Calculated properties

BaScCu2Si2 (barium scandium copper silicide) (P-3m1, trigonal) | MACE-MPA-0 (machine-learned potential) | G_VRH 41.95 GPa | isotropic Young's modulus in the Voigt–Reuss–Hill (VRH) scheme 103.4 GPa | c11 145.2 GPa | c12 36.38 GPa | c13 32.77 GPa | c33 96.59 GPa
magnesium boronitride (Mg3BN3) (P4/mmm, tetragonal) | PBEsol | G_VRH 50.91 GPa | isotropic Young's modulus in the Voigt–Reuss–Hill (VRH) scheme 133.7 GPa | c11 277.5 GPa | c12 21.66 GPa | c13 51.42 GPa
HfTeH2 (R3m, rhombohedral) | PET-OMAD-S (machine-learned potential) | G_VRH 76.62 GPa | isotropic Young's modulus in the Voigt–Reuss–Hill (VRH) scheme 179.5 GPa | c11 208.7 GPa | c12 23.59 GPa | c13 32.70 GPa | c33 224.7 GPa
NaLi2As (R3m) | PBEsol | G_VRH 17.08 GPa | isotropic Young's modulus in the Voigt–Reuss–Hill (VRH) scheme 40.88 GPa | c11 78.28 GPa | c12 13.75 GPa | c13 1.92 GPa
Pd5Pt3Si4 (palladium platinum silicide) (I-42m, tetragonal) | MACE-MPA-0 (machine-learned potential) | G_VRH 47.75 GPa | isotropic Young's modulus in the Voigt–Reuss–Hill (VRH) scheme 130.1 GPa | highest phonon frequency at q = 0 for the cell used in the calculation 362.2 1/cm | Hill-averaged Poisson ratio 0.362 | speed of sound (longitudinal, polycrystalline) 4.509 km s⁻¹ | speed of sound (shear waves, polycrystal) 2.095 km s⁻¹
TmAgSe2 (P-421m) | MACE-MPA-0 (machine-learned potential) | G_VRH 26.89 GPa | isotropic Young's modulus in the Voigt–Reuss–Hill (VRH) scheme 68.17 GPa | c11 80.29 GPa | c12 34.80 GPa | c13 33.82 GPa | c33 74.99 GPa
cadmium monoxide (CdO) (P42/mnm, tetragonal) | r2SCAN | G_VRH 11.90 GPa | isotropic Young's modulus in the Voigt–Reuss–Hill (VRH) scheme 34.20 GPa | c11 88.82 GPa | c12 82.50 GPa | c13 102.0 GPa
Ge3C (P-4m2) | GFN1-xTB (tight binding) | G_VRH 46.70 GPa | isotropic Young's modulus in the Voigt–Reuss–Hill (VRH) scheme 120.5 GPa | c11 163.2 GPa | c12 57.40 GPa | c13 66.84 GPa | c33 151.9 GPa
In2SeS (R3m) | PET-MAD-S 1.6+D3(BJ) (machine-learned potential) | G_VRH 16.48 GPa | isotropic Young's modulus in the Voigt–Reuss–Hill (VRH) scheme 42.06 GPa | c11 75.86 GPa | c12 26.80 GPa | c13 13.55 GPa | c33 40.51 GPa
CdLa2PbO6 (cadmium lanthanum lead oxide) (R3, rhombohedral) | PBEsol | G_VRH 35.66 GPa | isotropic Young's modulus in the Voigt–Reuss–Hill (VRH) scheme 95.86 GPa | c11 197.6 GPa | c12 120.9 GPa | c13 70.21 GPa
Ca2PdO4 (Cmmm) | SevenNet-l3i5 (machine-learned potential) | G_VRH 48.52 GPa | isotropic Young's modulus in the Voigt–Reuss–Hill (VRH) scheme 124.3 GPa | Hill-averaged Poisson ratio 0.281 | speed of sound (longitudinal, polycrystalline) 6.301 km s⁻¹ | speed of sound (shear waves, polycrystal) 3.480 km s⁻¹ | Debye temperature (elastic) 469.9 K
HfTa2C3 (hafnium tantalum carbide) (P-3m1, trigonal) | PBEsol | G_VRH 78.03 GPa | isotropic Young's modulus in the Voigt–Reuss–Hill (VRH) scheme 211.4 GPa | Hill-averaged Poisson ratio 0.355
SnGe2STe2 (P3m1, trigonal) | PET-OMAD-S (machine-learned potential) | G_VRH 22.73 GPa | isotropic Young's modulus in the Voigt–Reuss–Hill (VRH) scheme 57.36 GPa | c11 80.10 GPa | c12 22.19 GPa | c13 30.24 GPa | c33 45.25 GPa
HP3-silicon(IV) sulfide | r2SCAN | G_VRH 22.14 GPa | isotropic Young's modulus in the Voigt–Reuss–Hill (VRH) scheme 53.45 GPa | c11 59.80 GPa | c12 -2.35 GPa | c13 29.65 GPa | c33 55.79 GPa
Ca-Ni compound Ca2Ni (I4/mcm, tetragonal) | PET-OMat-S (machine-learned potential) | G_VRH 18.77 GPa | isotropic Young's modulus in the Voigt–Reuss–Hill (VRH) scheme 47.76 GPa | c11 67.24 GPa | c12 22.38 GPa | c13 21.54 GPa | c33 51.72 GPa
HfV2PtS8 (hafnium vanadium platinum sulfide) (C2/m, monoclinic) | SevenNet-0 (machine-learned potential) | G_VRH 13.72 GPa | isotropic Young's modulus in the Voigt–Reuss–Hill (VRH) scheme 36.27 GPa | Hill-averaged Poisson ratio 0.322 | speed of sound (longitudinal, polycrystalline) 3.171 km s⁻¹ | speed of sound (shear waves, polycrystal) 1.625 km s⁻¹ | Debye temperature (elastic) 201.4 K
YInSe3 (yttrium indium selenide) (P3m1, trigonal) | MACE-MPA-0+D3(BJ) (machine-learned potential) | G_VRH 11.71 GPa | isotropic Young's modulus in the Voigt–Reuss–Hill (VRH) scheme 31.28 GPa | c11 62.32 GPa | c12 26.31 GPa | c13 19.11 GPa | c33 40.32 GPa
BaSr2O3 (barium strontium oxide) (Cmcm, orthorhombic) | MACE-MPA-0 (machine-learned potential) | G_VRH 35.92 GPa | isotropic Young's modulus in the Voigt–Reuss–Hill (VRH) scheme 92.05 GPa | highest phonon frequency at q = 0 for the cell used in the calculation 417.0 1/cm | E_mix (ref. BaO and SrO, both P63/mmc) 19.06 meV atom⁻¹ | Hill-averaged Poisson ratio 0.281 | speed of sound (longitudinal, polycrystalline) 4.737 km s⁻¹
Pd3NiSi2 (palladium nickel silicide) (P-4m2, tetragonal) | PET-OMat-S (machine-learned potential) | G_VRH 37.89 GPa | isotropic Young's modulus in the Voigt–Reuss–Hill (VRH) scheme 105.2 GPa | c11 212.4 GPa | c12 123.6 GPa | c13 135.0 GPa | c33 203.4 GPa
Fr2NaTlF6 (Fm-3m) | PET-MAD-S 1.6 (machine-learned potential) | G_VRH 21.93 GPa | isotropic Young's modulus in the Voigt–Reuss–Hill (VRH) scheme 56.81 GPa | c11 71.88 GPa | c12 33.39 GPa | c44 23.93 GPa | Hill-averaged Poisson ratio 0.295
LiScRhAs (lithium scandium rhodium arsenide) (F-43m, cubic) | PET-MAD-S 1.6 (machine-learned potential) | G_VRH 35.69 GPa | isotropic Young's modulus in the Voigt–Reuss–Hill (VRH) scheme 97.69 GPa | c11 139.4 GPa | c12 116.2 GPa | c44 72.29 GPa | Hill-averaged Poisson ratio 0.369
NiAl7 (Fm-3m) | PET-OMat-S (machine-learned potential) | G_VRH 29.84 GPa | isotropic Young's modulus in the Voigt–Reuss–Hill (VRH) scheme 80.61 GPa | c11 144.3 GPa | c12 63.06 GPa | c44 24.23 GPa | Hill-averaged Poisson ratio 0.351
SnSi3 (tin silicide) (P2/m, monoclinic) | PET-OMAD-S (machine-learned potential) | G_VRH 35.27 GPa | isotropic Young's modulus in the Voigt–Reuss–Hill (VRH) scheme 90.59 GPa | Hill-averaged Poisson ratio 0.284 | calculated Vickers hardness (empirical relation) 5.327 GPa | speed of sound (longitudinal, polycrystalline) 5.676 km s⁻¹ | speed of sound (shear waves, polycrystal) 3.117 km s⁻¹
Ge5SnS5Te (P3m1) | MACE-MPA-0 (machine-learned potential) (remark: doubtful: it relaxed to a cell whose proportions differ from the given one's by over 8%) | G_VRH 8.69 GPa | isotropic Young's modulus in the Voigt–Reuss–Hill (VRH) scheme 22.47 GPa | c11 45.14 GPa | c12 26.36 GPa | c13 18.56 GPa | c33 13.11 GPa
Ba2LuAsO6 (Fm-3m, cubic) | PET-OMat-S (machine-learned potential) | G_VRH 90.43 GPa | isotropic Young's modulus in the Voigt–Reuss–Hill (VRH) scheme 223.4 GPa | c11 253.2 GPa | c12 84.66 GPa | c44 94.78 GPa | Hill-averaged Poisson ratio 0.236
Ca3BeN2O (P4/mmm, tetragonal) | PET-OMAD-S (machine-learned potential) | G_VRH 48.40 GPa | isotropic Young's modulus in the Voigt–Reuss–Hill (VRH) scheme 124.1 GPa | c11 181.3 GPa | c12 41.96 GPa | c13 46.86 GPa | c33 224.4 GPa
SrBe2P2 (strontium beryllium phosphide) (I4/mmm, tetragonal) | PBEsol | G_VRH 42.30 GPa | isotropic Young's modulus in the Voigt–Reuss–Hill (VRH) scheme 106.8 GPa | c11 184.0 GPa | c12 12.82 GPa | c13 38.63 GPa
In5As4Sb (R3m, rhombohedral) | PBEsol | G_VRH 23.86 GPa | isotropic Young's modulus in the Voigt–Reuss–Hill (VRH) scheme 62.13 GPa | c11 88.12 GPa | c12 37.19 GPa | c13 30.90 GPa | c33 95.98 GPa
InBiTe2 (indium bismuth telluride) (R3m, rhombohedral) | PBEsol | G_VRH 15.19 GPa | isotropic Young's modulus in the Voigt–Reuss–Hill (VRH) scheme 39.21 GPa | c11 44.75 GPa | c12 19.52 GPa | c13 24.03 GPa | c33 60.32 GPa
Y4ZrCu (P4/mmm) | SevenNet-l3i5 (machine-learned potential) | G_VRH 17.29 GPa | isotropic Young's modulus in the Voigt–Reuss–Hill (VRH) scheme 47.05 GPa | c11 80.73 GPa | c12 42.01 GPa | c13 46.77 GPa | c33 72.32 GPa
Y4Se3SCl4 (Fmm2, orthorhombic) | rVV10 | G_VRH 14.68 GPa | isotropic Young's modulus in the Voigt–Reuss–Hill (VRH) scheme 37.97 GPa | highest phonon frequency at q = 0 for the cell used in the calculation 270.7 1/cm | E_mix (ref. YSCl and YSeCl, both Pmmn) 3.517 meV atom⁻¹ | Hill-averaged Poisson ratio 0.293
AlNbO4 (I41md) | PET-MAD-S 1.6 (machine-learned potential) | G_VRH 113.6 GPa | isotropic Young's modulus in the Voigt–Reuss–Hill (VRH) scheme 291.1 GPa | c11 425.3 GPa | c12 59.32 GPa | c13 150.7 GPa | c33 436.9 GPa